DFT results

LuScC (space group R3) / r²SCAN / bulk elastic modulus: 85 GPa
AuAsS2 (space group R-3) / r2SCAN+rVV10 / bulk elastic modulus: 25 GPa